Calculated properties

Crystal & Symmetry & Theory & Result \\
\hline
Ti2VCuN & P4/mmm & DFT-r2SCAN & interband ε2 (0.5 eV) 18; interband ε2 (0.75 eV) 32; interband ε2 (1 eV) 29; interband ε2 (1.25 eV) 29; interband ε2 (1.5 eV) 27; interband ε2 (2 eV) 25 \\
AuIn$_{3}$S$_{8}$Sn$_{2}$ & R3m, no. 160 & DFT-r2SCAN & interband ε2 (3 eV) 5.5; interband ε2 (5 eV) 9.5 \\
AuCu$_{6}$Zn & P-6m2, no. 187 & DFT-r2SCAN & interband ε2 (3 eV) 6.6; interband ε2 (5 eV) 5.1 \\
GeIrLaO & P4/nmm, no. 129 & DFT-r2SCAN & interband ε2 (0.5 eV) 0.07; interband ε2 (0.75 eV) 0.19; interband ε2 (1 eV) 4.5; interband ε2 (1.25 eV) 6.2; interband ε2 (1.5 eV) 6.5; interband ε2 (2 eV) 19 \\
AgSbTe$_{2}$ & R-3m, no. 166 & r2SCAN+rVV10 & interband ε2 (0.5 eV) 0.02; interband ε2 (0.75 eV) 1.3; interband ε2 (1 eV) 14; interband ε2 (1.25 eV) 41; interband ε2 (1.5 eV) 58; interband ε2 (2 eV) 77 \\
CoSi2 & Cmce & DFT-r2SCAN & interband ε2 (3 eV) 12; interband ε2 (5 eV) 16 \\
AlZn$_{7}$ & I4/mmm, no. 139 & DFT-r2SCAN & interband ε2 (0.5 eV) 156; interband ε2 (0.75 eV) 36; interband ε2 (1 eV) 14; interband ε2 (1.25 eV) 7.4; interband ε2 (1.5 eV) 4.6; interband ε2 (2 eV) 2.7 \\
La$_{2}$Pd$_{3}$SnZn$_{4}$ & P-4m2, no. 115 & DFT-r2SCAN & interband ε2 (0.5 eV) 84; interband ε2 (0.75 eV) 53; interband ε2 (1 eV) 32; interband ε2 (1.25 eV) 25; interband ε2 (1.5 eV) 23; interband ε2 (2 eV) 15 \\
CaIn$_{5}$Ni & P4/mmm, no. 123 & DFT-r2SCAN & interband ε2 (3 eV) 11; interband ε2 (5 eV) 4.6 \\
MgIr2Ge & Fm-3m & DFT-r2SCAN & interband ε2 (0.5 eV) 51; interband ε2 (0.75 eV) 53; interband ε2 (1 eV) 37; interband ε2 (1.25 eV) 32; interband ε2 (1.5 eV) 26; interband ε2 (2 eV) 18 \\
As$_{8}$AuNi$_{3}$ & R-3, no. 148 & DFT-r2SCAN & interband ε2 (3 eV) 25; interband ε2 (5 eV) 7.6 \\
AgGa$_{2}$In & P2$_{1}$/m, no. 11 & DFT-r2SCAN & interband ε2 (3 eV) 10; interband ε2 (5 eV) 2.3 \\
As4Te3 & R-3m & r2SCAN+rVV10 & interband ε2 (3 eV) 14; interband ε2 (5 eV) 3.5 \\
SrZnAl & Cmce & DFT-r2SCAN & interband ε2 (3 eV) 11; interband ε2 (5 eV) 4.1 \\
Cu$_{8}$MgY$_{3}$ & R3m, no. 160 & DFT-r2SCAN & interband ε2 (0.5 eV) 114; interband ε2 (0.75 eV) 62; interband ε2 (1 eV) 38; interband ε2 (1.25 eV) 29; interband ε2 (1.5 eV) 20; interband ε2 (2 eV) 14 \\
GePt$_{3}$Sr & P4/nmm, no. 129 & DFT-r2SCAN & interband ε2 (3 eV) 10; interband ε2 (5 eV) 5.0 \\
Ho$_{2}$NiSn$_{6}$ & Cmmm, no. 65 & DFT-r2SCAN & interband ε2 (3 eV) 18; interband ε2 (5 eV) 7.8 \\
Ag$_{6}$Ga$_{8}$Mg & R-3, no. 148 & DFT-r2SCAN & interband ε2 (3 eV) 10; interband ε2 (5 eV) 3.4 \\
Am & Fm-3m & DFT-r2SCAN & interband ε2 (0.5 eV) 46; interband ε2 (0.75 eV) 43; interband ε2 (1 eV) 40; interband ε2 (1.25 eV) 33; interband ε2 (1.5 eV) 24; interband ε2 (2 eV) 22 \\
ScHfNi2 & Amm2 & DFT-r2SCAN & interband ε2 (3 eV) 13; interband ε2 (5 eV) 9.3 \\
TiAl5 & Cmmm & DFT-r2SCAN & interband ε2 (0.5 eV) 77; interband ε2 (0.75 eV) 51; interband ε2 (1 eV) 55; interband ε2 (1.25 eV) 51; interband ε2 (1.5 eV) 36; interband ε2 (2 eV) 31 \\
GeSi$_{2}$Ti$_{3}$Zr$_{3}$ & P-62m, no. 189 & DFT-r2SCAN & interband ε2 (0.5 eV) 48; interband ε2 (0.75 eV) 26; interband ε2 (1 eV) 27; interband ε2 (1.25 eV) 36; interband ε2 (1.5 eV) 37; interband ε2 (2 eV) 16 \\
Mg11Cu4Zn9 & Cmmm & DFT-r2SCAN & interband ε2 (0.5 eV) 124; interband ε2 (0.75 eV) 81; interband ε2 (1 eV) 79; interband ε2 (1.25 eV) 50; interband ε2 (1.5 eV) 31; interband ε2 (2 eV) 18 \\
Co$_{2}$SbTe$_{2}$ & P6$_{3}$/mmc, no. 194 & r2SCAN+rVV10 & interband ε2 (0.5 eV) 33; interband ε2 (0.75 eV) 44; interband ε2 (1 eV) 40; interband ε2 (1.25 eV) 26; interband ε2 (1.5 eV) 20; interband ε2 (2 eV) 14 \\
Mg$_{3}$Pt$_{2}$ & Immm, no. 71 & DFT-r2SCAN & interband ε2 (3 eV) 14; interband ε2 (5 eV) 4.8 \\
Ag$_{5}$AuMg$_{6}$ & Cmmm, no. 65 & DFT-r2SCAN & interband ε2 (0.5 eV) 28; interband ε2 (0.75 eV) 23; interband ε2 (1 eV) 16; interband ε2 (1.25 eV) 11; interband ε2 (1.5 eV) 13; interband ε2 (2 eV) 18 \\
ordered NiGa$_{0.5}$Al$_{0.5}$ & Fm-3m, no. 225 & DFT-r2SCAN & interband ε2 (0.5 eV) 1.8; interband ε2 (0.75 eV) 1.2; interband ε2 (1 eV) 1.5; interband ε2 (1.25 eV) 3.3; interband ε2 (1.5 eV) 4.1; interband ε2 (2 eV) 6.3 \\
GeRu$_{5}$Si$_{2}$Zr$_{2}$ & P4/mbm, no. 127 & DFT-r2SCAN & interband ε2 (0.5 eV) 12; interband ε2 (0.75 eV) 14; interband ε2 (1 eV) 13; interband ε2 (1.25 eV) 16; interband ε2 (1.5 eV) 23; interband ε2 (2 eV) 22 \\
HoRh$_{2}$Si$_{2}$ & I4/mmm, no. 139 & DFT-r2SCAN & interband ε2 (3 eV) 9.4; interband ε2 (5 eV) 7.0 \\
Ir$_{3}$Tm$_{5}$ & P6$_{3}$/mcm, no. 193 & DFT-r2SCAN & interband ε2 (0.5 eV) 58; interband ε2 (0.75 eV) 43; interband ε2 (1 eV) 40; interband ε2 (1.25 eV) 39; interband ε2 (1.5 eV) 32; interband ε2 (2 eV) 23 \\
AgNbS$_{4}$Ta & P3m1, no. 156 & r2SCAN+rVV10 & interband ε2 (0.5 eV) 0.11; interband ε2 (0.75 eV) 0.00; interband ε2 (1 eV) 0.01; interband ε2 (1.25 eV) 1.8; interband ε2 (1.5 eV) 5.8; interband ε2 (2 eV) 4.4 \\
As$_{3}$Sc$_{4}$Te & P6$_{3}$/mmc, no. 194 & DFT-r2SCAN & interband ε2 (0.5 eV) 24; interband ε2 (0.75 eV) 32; interband ε2 (1 eV) 10; interband ε2 (1.25 eV) 7.1; interband ε2 (1.5 eV) 8.3; interband ε2 (2 eV) 9.0 \\